Simulation summary

Calculations on the calcium lead cadmium telluride CaPb2CdTe4 [P2/m] with r²SCAN+rVV10 yield a calculated band gap with SOC of 0.00 eV.
With r2SCAN, we obtain for Ti3NiPt2GaAl2 [Amm2] a calculated band gap with SOC of 0.00 eV.
Calculations on the V-Pt compound V7Pt [I4/mmm] with r2SCAN yield a calculated band gap with SOC of 0.00 eV.
With r2SCAN, we obtain for the Mo-Ni-Pt compound MoNi5Pt6 [Cmmm] a calculated band gap with SOC of 0.00 eV.